We ran MS-PBEl on AlGeO₃ (P-31m, #162) and found that its effective mass of electrons is 0.40 m0.

When In₂Al₃P₄Sb (P1, #1) is calculated with v2-sregTM (remark: doubtful), the effective mass of electrons is 0.34 m0.